We ran SCAN on silica (SiO2) (I4_1/amd) (remark: doubtful: it includes the strain energy of another functional's geometry) and found that its total energy with respect to the P1 structure is 139.5 meV atom⁻¹.